- HfTa5Ti4Si6 (Amm2): PBEsol (remark: doubtful: it includes the strain energy of another functional's geometry) E_f -0.74 eV per atom
- Hg2Ir2O7 (#227): MACE-MPA-0 (machine-learned potential) E_f -0.76 eV per atom
- CsCl-type RuNb: PBE (remark: doubtful: it includes the strain energy of another functional's geometry) E_f -0.13 eV per atom
- Rb3HgCr2Ge2 (Pmmn): PBE E_f 0.40 eV per atom
- GePbCSn (#156): LAK (remark: doubtful: it includes the strain energy of another functional's geometry) E_f 0.77 eV per atom
- CrPbSi (#5): PBEsol E_f 0.32 eV per atom
- AlGa2InSb4 (#6): PET-OMAD-S (machine-learned potential) E_f -0.10 eV per atom
- MoWV2S8 (#187): r2SCAN (remark: doubtful: it includes the strain energy of another functional's geometry) E_f -1.01 eV per atom
- TiZrH2 (#25): PBE E_f -0.37 eV per atom
- NbWSi4 (#65): WC (remark: doubtful: it includes the strain energy of another functional's geometry) E_f -0.47 eV per atom
- In2SeS (#187): rev-vdW-DF2 E_f -0.57 eV per atom
- GeZr2O6 (#5): SevenNet-l3i5 (machine-learned potential) (remark: doubtful) E_f -2.61 eV per atom
- Al9Ru2 (#14): PBE E_f -0.37 eV per atom
- Sn3Ag12Sb (#25): PBEsol E_f -0.04 eV per atom
- Al2Sc4YN7 (#107): PBE E_f -1.52 eV per atom
- InSc4N5 (R-3m): PET-OMat-S (machine-learned potential) E_f -1.51 eV per atom
- In8TeS3Se4 (#156): LDA (remark: doubtful: it includes the strain energy of another functional's geometry) E_f -0.47 eV per atom
- Hf3Se2S4 (#2): r2SCAN+D3(BJ) E_f -1.78 eV per atom
- ZrHfN2 (#129): MACE-MPA-0 (machine-learned potential) E_f -1.78 eV per atom
- Ni2IrFe (#164): PET-OMat-S (machine-learned potential) E_f 0.04 eV per atom
- Al2In2PAs3 (#25): SevenNet-l3i5 (machine-learned potential) E_f -0.38 eV per atom
- Ag3Bi (Pm-3m): PBE E_f 0.06 eV per atom
- Ta2CSi (#166): revTPSS (remark: doubtful: it includes the strain energy of another functional's geometry) E_f -0.47 eV per atom
- Sn2SrCaSe6 (#44): r2SCAN E_f -1.00 eV per atom
- Mn2SeTe (P-4m2): MACE-MPA-0 (machine-learned potential) (remark: not the ground state) E_f -0.28 eV per atom
- WHfSe4 (#7): r2SCAN (remark: doubtful: it includes the strain energy of another functional's geometry) E_f -0.64 eV per atom
- CdPbPSb (R3m): PET-OMAD-S (machine-learned potential) E_f 0.23 eV per atom
- W2Mo2Se7Te (P3m1): PET-OMAD-S (machine-learned potential) (remark: doubtful: it includes the strain energy of another functional's geometry) E_f -0.57 eV per atom
- Ti2SnBaO6 (#123): SevenNet-l3i5 (machine-learned potential) E_f -2.63 eV per atom
- In2AlP3 (P3m1): MACE-MPA-0 (machine-learned potential) E_f -0.33 eV per atom
- titanium orthosilicate (TiSiO4) (#109): LDA (remark: doubtful: it includes the strain energy of another functional's geometry) E_f -3.14 eV per atom
- MnBC (#187): PBE (remark: doubtful) E_f 0.08 eV per atom